compound; space group; functional; r2SCAN resistivity of a square wire of width 8 nm at room temperature [uOhm cm]
Li2Ni4AlSi; P4/mmm, no. 123; r²SCAN; 13.0
Sc2CI; P63/mmc; r²SCAN; 67.0